r2SCAN meta-GGA predicts that TaAs (I41md) has a theoretical density of 12.25 g/cc, a formation energy with respect to competing phases of -54 meV atom⁻¹, an atomisation energy per atom of 6.05 eV per atom and a density of states at the Fermi level of 0.045 per eV per atom.
r2SCAN+rVV10 predicts that aluminium phosphate (C2221) has a theoretical density of 2.46 g/cc, a formation energy with respect to competing phases of 16 meV atom⁻¹ and an atomisation energy per atom of 5.99 eV per atom. In the lab, it shows a density of 2.28 g/cm³ (orthorhombic (pseudotetragonal), calculated from X-ray cell).
DFT (PBEsol) predicts that BaMgAl2Si (I4mm) has a theoretical density of 3.51 g/cc and a density of states at the Fermi level of 0.22 per eV per atom.
r2SCAN meta-GGA gives magnesium pyroborate (P-1) a theoretical density of 2.92 g/cc, a formation energy with respect to competing phases of -17 meV atom⁻¹ and an atomisation energy per atom of 6.18 eV per atom. Measurements on Mg2B2O5 (P-1) find a density of 2.92 g/cm³ (triclinic).
r2SCAN+rVV10 predicts that Cs2GeCl2F4 (I4/mmm) has a theoretical density of 4.12 g/cc, a formation energy with respect to competing phases of 14 meV atom⁻¹ and an atomisation energy per atom of 3.92 eV per atom.
DFT (PBEsol) predicts that NbMo2 (I4/mmm) has a theoretical density of 9.85 g/cc and a density of states at the Fermi level of 0.51 per eV per atom.
r2SCAN+rVV10 gives Be(OH)F (Pna21) a theoretical density of 2.36 g/cc, a formation energy with respect to competing phases of -25 meV atom⁻¹ and an atomisation energy per atom of 5.00 eV per atom.
r2SCAN meta-GGA predicts that BaMg4P (Cmmm) has a theoretical density of 2.84 g/cc, a formation energy with respect to competing phases of 89 meV atom⁻¹, an atomisation energy per atom of 2.47 eV per atom and a density of states at the Fermi level of 0.28 per eV per atom.